| crystal | symmetry | system | functional | result |
|---|---|---|---|---|
| SrMg5P4 | P-3m1 | +0.75% shear strain between [11-20] and [0001] | GLLB-SC | calculated smallest direct gap 3.320 eV |
| ZrPtS3Se | Pm | - | DFT-HSE06 | calculated band gap 1.40 eV |